DFT results

According to rev-vdW-DF2, CH3C(CH2)NH2 adsorbed on Si-terminated NiSi2(111) has a ΔZPVE on adsorption of 0.05 eV, a net QTAIM charge on the adsorbate of 0.03 e, a work function change upon adsorption at one adsorbate per 1.15 nm² of -1.25 eV and a highest unscaled harmonic adsorbate frequency ω_max of 3500 1/cm.
According to RPBE//rev-vdW-DF2, the reaction Mo(PhEt)2* → Mo(cyclo[C(CHCH3)CHCHCHCHCH])(PhEt)* + H* on Mo(110) precovered with 4.6 CN per nm² (1.75 nm² cell, PhEt: ethylbenzene) (remark: it binds differently on the clean surface; the clean surface's cell may differ in width) has a change in apparent activation energy relative to the clean surface, both measured from the gas phase of 1.12 eV.
At the transition-state theory on PBE0-D3(BJ) with Lindemann falloff level, the gas-phase reaction Al(CH3CH(CH2)CH3)2(acac) → Al(CH3C(O)CHC(CH2)O)(CH3CH(CH2)CH3) + CH3CH(CH3)CH3 (acac: acetylacetonate) (remark: the same calculation in ωB97M-V missed its lab check on main-group rates) shows a log10 of the rate coefficient in s⁻¹ at 300 °C with N2 as bath gas at 100 Pa of -7.0.
According to r²SCAN, a Ga atom (neighbours O at 1.84, 2.00, 2.03 and 2.10 Å; H at 1.61 Å; nearest metal In at 3.08 Å; 1.61 Å from the defect) at an O vacancy holding one H (charge +1; as H on metal; the missing O was bonded to 1 In and 2 Ga; nearest metals Ga at 1.8 Å, In at 2.2 Å, Ga at 2.9 Å, Ga at 3.4 Å and Ga at 3.6 Å) in amorphous In-Ga-Zn oxide (In:Ga:Zn = 2:3:1) (remark: not checked against measurements; a learned potential made the glass; includes a lasting rearrangement of the glass; without the cell's charged background, about 0.2 eV higher per unit of positive charge; with the core hole its sign may differ) has a Ga 1s binding energy shift in the initial-state approximation, relative to the Ga mean in the pristine film of 0.39 eV and an initial-state ΔBE(Ga 1s) vs. the same atom without the defect of -0.03 eV.
At the PBEsol level, Cl_i in HfSi (hafnium monosilicide) [#62] (remark: not checked against measurements) shows a ΔEf relative to the most stable Cl site (Hf-rich limit set by E_f = 0 for a native defect) of 5.00 eV, a ΔEf relative to the most stable Cl site (Si-rich limit set by E_f = 0 for a native defect) of 2.68 eV and a formation energy relative to the most stable Cl site, at the midpoint of the chemical potential range of 3.11 eV.
At the r²SCAN-D4//ωB97X-D3(BJ) level, the gas-phase dissociative ionization e⁻ + P(tBu)Cl2 → PCl2⁺ + tBu + 2 e⁻ (remark: not checked against measurements) shows a thermochemical threshold at 0 K of 11.08 eV.
According to r²SCAN+rVV10, lanthanum- and chlorine-doped tetragonal ZrO2 (space group P42/nmc) with La on 3.12% of the cation sites and Cl on 1.56% of the anion sites (0 GPa, Zr31LaO63Cl quasirandom supercell, single configuration) (remark: not checked against measurements; the tetragonal cell is distorted, and is tetragonal only on average) has a Hill bulk modulus, BH of 165 GPa and a polycrystalline shear modulus in the Hill approximation of 50 GPa.
At the ωB97M-V//ωB97X-D3(BJ) level, gaseous Ge(SiMe3)Cl3 (name: trichloro(trimethylsilyl)germane) shows a cation relaxation energy (E_relaxed − E_neutral geometry) of -0.76 eV.
According to rev-vdW-DF2, OSiO on Si-terminated TaSi2(10-12) has a nearest-neighbour O_ads–Si_surf distance of 1.75 angstrom, a nearest-neighbour O_ads–Ta_surf distance of 2.23 angstrom, a shortest bond between an Si atom of the adsorbate and an Si atom of the surface of 2.77 angstrom, a nearest-neighbour Si_ads–Ta_surf distance of 2.99 angstrom and a r_max(O–Si), adsorbate-internal bonds of 1.76 angstrom.
At the CCSD(T)//ωB97M-V level, the gas-phase reaction Al(Me-amd)(CH3)2 → AlH(CH3)2 + CH3NC(CH3)NCH2 (Me-amd: N,N'-dimethylacetamidinate) (remark: the same calculation in ωB97M-V missed its lab check on main-group barriers; the saddle lies below the separated products; a bond opens before this saddle, over an unknown barrier) shows an enthalpy of activation at 298 K for a single step of 200.9 kJ/mol.
According to a collision-limit estimate on ωB97M-V//PBE0-D3(BJ), the gas-phase reaction ZnCl(NH2) → ZnCl + NH2 (remark: not checked against measurements) has an upper-bound log10 k(p→∞) at 200 °C, with k in s⁻¹ of -20.5, an upper-bound log10 k(p→∞) at 300 °C, with k in s⁻¹ of -13.9 and an upper-bound log10 k(p→∞) at 400 °C, with k in s⁻¹ of -9.3.
At the PBEsol level, Zn on Si's site in diamond cubic Si [Fd-3m] (neutral, 2 unpaired electrons) (remark: rough, as its electronic state depends on the k-points) shows a Zn–Si interatomic distance (3 closest Si neighbours) of 2.36 angstrom, a Zn–Si stretching force constant for the 3 nearest Si neighbors of 5.0 eV/Å², an interatomic distance r(Zn–Si) to the 4th closest Si atom of 2.38 angstrom and a k_stretch(Zn–Si) for the 4th nearest Si of 5.4 eV/Å².
At the transition-state theory on HSE06-D3(BJ)//r²SCAN+rVV10 level, the reaction Ru(tmm)(CO)3 → Ru(tmm)(CO)2* + CO (Ru(tmm)(CO)3 = tricarbonyl(trimethylenemethane)ruthenium) on OH-terminated amorphous Al2O3 (7.2 OH nm⁻²) (supercell area 1.11 nm², p_gas = 10 Pa) (remark: r2SCAN+rVV10 missed its lab check on sticking probabilities; a lower path may exist; one patch of a glass that a learned potential made; the slab has a lower form) shows an Arrhenius activation energy of the reaction from the adsorbed state at 250 °C of 1.57 eV, a log10 of the surface reaction rate constant relative to the adsorbed state, k in s⁻¹, T = 250 °C of -1.9, a log10 of the reverse rate constant in s⁻¹ at 250 °C of 6.5 and a log10 γ (γ = reaction probability per collision) at 250 °C of -12.3.
According to r²SCAN, (Li, Hf)-codoped w-GaN with Li on 12.5% and Hf on 25% of cation sites (0 GPa, Ga30Hf12Li6N48 quasirandom supercell, single configuration) (remark: not checked against measurements) has a square of the thickness-mode electromechanical coupling factor kt of 20.2 %.
According to harmonic transition-state theory on r²SCAN+rVV10//rev-vdW-DF2, the reaction Ir(MeCp)(chd)* → Ir(cyclo[C(CH2)CHCHCHCH])(chd)* + H* on Ir(111) precovered with 5.0 O per nm² (1.61 nm² cell, chd: 1,3-cyclohexadiene) (remark: the same calculation in rev-vdW-DF2 missed its lab check on clean surfaces' barriers; any barrier to entering the layer is left out; may be too fast, as any rise to the separated fragments isn't counted) has a base-10 logarithm of the reaction probability per incident gas molecule at 300 °C, if not blocked by the layer of 0.0.
At the ωB97M-V//ωB97X-D3(BJ) level, gaseous Y(iPr-fmd)2 (name: bis(N,N'-diisopropylformamidinato)yttrium) (remark: not checked against measurements; a ground state's spin is unsure; more diffuse functions might bind the anion more; the ion is at best metastable) shows an EA_adiab of -0.08 eV and a VDE of the anion of 0.14 eV.
At the scalar-relativistic MP2 level, an isolated pair of neutral H and La atoms (lowest electronic state found, spin-unrestricted) (remark: unlike r2SCAN's) shows a number of excess majority-spin electrons at a distance of 0.05 Å of 4, a number of excess majority-spin electrons at a distance of 0.07 Å of 4, a number of excess majority-spin electrons at a distance of 1.4 Å of 0.00, a number of excess majority-spin electrons at a distance of 1.5 Å of 0.00 and a number of excess majority-spin electrons at a distance of 1.6 Å of 0.00.
At the ωB97M-V//ωB97X-D3(BJ) level, the gas-phase dissociative ionization e⁻ + Co(CO)(NO)(OH2) → Co(CO)(NO)⁺ + H2O + 2 e⁻ (remark: not checked against measurements; unsure, as CCSD(T) disagrees; spin-contaminated) shows a thermochemical threshold at 0 K of 7.94 eV.
According to r²SCAN+rVV10, a slab model of the orthorhombic Pca21 HfO2 (001) surface (free-standing, 6 cation layers) (polarization axis c, -1.5% applied biaxial strain, 1 OH⁻ bound to the positively poled surface and as many H⁺ to the negatively poled one per 25 Å² cell) (remark: not checked against measurements; rough, as the bare film leaves this phase) has a ΔE_rxn per pair of charges added to the faces (clean-slab reference, H2O consumed, exothermic if negative) of -0.926 eV.
At the optB88-vdW//rev-vdW-DF2 level, the reaction SiH2Cl2* → SiH2Cl* + Cl* on Ni/Si-terminated NiSi(111) precovered with 2.6 Si per nm² (1.16 nm² cell) (remark: the same calculation in rev-vdW-DF2 missed its lab check on clean surfaces' barriers; the clean surface's value is doubtful) shows a change in apparent activation energy relative to the clean surface, both measured from the gas phase of 0.60 eV.
At the PBEsol level, interfacial B in the Ru(0001)/bcc-Ta(110) coincidence-lattice supercell (one solute per 0.76 nm² of interface, lattice-matched at 6:5 surface cells with a 19.5° twist, mismatch strain of 0.2% and -1.8% taken up by Ta) (remark: the same calculation in r2SCAN missed its lab check; an idealized interface, with no sites tried inside the Ta; the conductor would break within itself first) shows a Rice-Wang ΔW_sep per solute, solute retained on the cleaved Ta surface (< 0 embrittling) of 0.17 eV.
At the r²SCAN+rVV10//rev-vdW-DF2 level, the reaction 5 Rh(acac)(CO)2(g) + 3 SiHCl3(g) + 11/2 H2(g) → Rh5Si3(s) + 5 CH3CCH(g) + 5 CH2CO(g) + 10 CO(g) + 9 HCl(g) + 5 H2O(g) (acac: acetylacetonate) (remark: this method missed its lab check, putting depositions too far uphill) shows a ΔE_elec of reaction of 24.66 eV, a reaction free energy at 200 °C with each gas at 1 bar of 7.90 eV, a reaction free energy at 300 °C with each gas at 1 bar of 4.68 eV and a reaction free energy at 400 °C with each gas at 1 bar of 1.50 eV.
At the HSE06 level, F on O's site in amorphous InGaZnO4 (at an O site originally bonded to Ga at 1.82 Å, In at 2.10 Å, In at 2.11 Å, Fermi level at the conduction band minimum, against ½F2 and ½O2) (remark: a learned potential made the glass; not checked against measurements; one site in one model) shows an E_form, charge state +1 of -1.17 eV.
At the r²SCAN + dilute-defect thermodynamics level, Pt_Al in Pt2Al3 [#164] (site symmetry 3m., multiplicity 2) (remark: not checked against measurements) shows an Arrhenius formation energy at 300 °C at exact stoichiometry of 2.72 eV, an effective defect formation energy E_f,eff from the local Arrhenius slope of concentration at 300 °C, off-stoichiometric with 0.2 at.% excess Al of 4.57 eV and an effective defect formation energy E_f,eff from the local Arrhenius slope of concentration at 300 °C, off-stoichiometric with 0.2 at.% excess Pt of 0.25 eV.
According to r²SCAN ΔSCF on HSE06 geometries, a Si atom (bonded to 1 H at 1.47 Å and 3 O at 1.59 to 1.69 Å; bonded to the added H; 0.1 Å into the amorphous Al2O3 from the interface) at an O vacancy with added H (charge +1; 0.3 Å into the amorphous Al2O3 from the interface) in a stack of amorphous Al2O3 on an amorphous SiO2 substrate (remark: atoms' shifts narrowly missed their lab check; one small model of the interface; includes a wider rearrangement of the stack; the frozen core made Si's shifts 12% too large in test molecules; includes this model's interface dipole) has a Si 2p chemical shift from the average binding energy in the bulk-like region of the amorphous SiO2 in the absence of the defect of -0.21 eV.
At the HSE06 level, interstitial-type H defect near the boundary of non-crystalline Al2O3 on non-crystalline InGaZn4O7 (z = 2.2 Å into a-InGaZn4O7 (z = 0 at interface 1), nearest bonded atoms 1 O at q = +1 and 2 Ga at q = -1) (remark: one site in one model; this method missed its lab check) shows an isotropic H-1 hyperfine coupling constant of the atom with the largest spin density, charge state 0 of 1006.0 MHz.
At the binary-encounter-Bethe (BEB) theory on Hartree-Fock orbitals with an ωB97M-V threshold level, gaseous SiF4(py) (name: tetrafluoro(pyridine)silicon) (remark: not checked against measurements) shows an electron-impact ionisation rate coefficient for Maxwellian electrons at kT = 2 eV of 1.4e-16 m³/s, an electron-impact ionisation rate coefficient for Maxwellian electrons at kT = 3 eV of 1.4e-15 m³/s, an electron-impact ionisation rate coefficient for Maxwellian electrons at kT = 5 eV of 1.2e-14 m³/s and an electron-impact ionisation rate coefficient for Maxwellian electrons at kT = 10 eV of 7.9e-14 m³/s.
At the PBE0-D3(BJ) level, the gas-phase reaction NbI4 → NbI3 + I (remark: not checked against measurements) shows a BDE at 298 K of 273.1 kJ/mol and a molar reaction entropy Δ_rS_m at 298 K and 1 bar of 149 J/(mol K).
According to r²SCAN, Pd/Si-terminated Fe2P-type Pd2Si(0001) with one adsorbed H atom per cell (cut with its top layer 1.75 Å above the next (Pd/Si) layer, termination variant 1, 145 Å² surface cell) (remark: not checked against measurements) has a share of surface-reflected electrons that conserve k∥ of 0.86 and a R_inter (fraction of electrons reflected into another band) of 0.20.
According to r²SCAN, an O atom (bonded to 2 In, 1 Ga and 1 Zn; to 1 In, 1 Ga and 2 Zn without the defect; 2.72 Å from the defect) at an O vacancy holding one H (charge -1; as H on metal; the missing O was bonded to 2 In and 2 Zn; nearest metals Zn at 1.9 Å, In at 1.9 Å, Zn at 2.3 Å, In at 2.6 Å and Zn at 3.7 Å) in amorphous multicomponent oxide with In, Ga and Zn cations in a mole ratio of 2:1:3 (remark: such values missed their lab check; a learned potential made the glass; it may ionize in a larger cell; metals trap two of the electrons, and in HSE06 such forms are almost never as stable as charge +1) has a ¹⁷O quadrupole coupling C_Q (eQV_zz/h) of 3.83 MHz and a ηQ of 0.60.
According to r²SCAN, O_i defect in amorphous In-Zn oxide, cation ratio In:Zn = 1:1 (at a site where it rests at charge 0 as a peroxide ion, with O bonded to Zn at 1.97 Å, In at 2.33 Å, In at 2.40 Å, and O bonded to In at 2.17 Å, Zn at 2.35 Å, In at 2.38 Å) (remark: a learned potential made the glass; not checked against measurements, and a related check on crystals missed; one site in one model) has a (0/2-) charge transition level above the VBM of 0.56 eV.
According to PBE0-D3(BJ)//ωB97X-D3(BJ), the gas-phase dissociative electron attachment e⁻ + BMe2(OAc) → BMe2 + OAc⁻ (remark: not checked against measurements) has a thermochemical threshold at 0 K of 2.46 eV.